Q: What does DFT-r2SCAN give for Ge6Si5C3 (space group Cm) (-2% [001] uniaxial strain)?
A: The distance from Si to its farthest first-shell neighbor is 2.340 Å and the strain averaged over the two transverse directions is 0.548 %.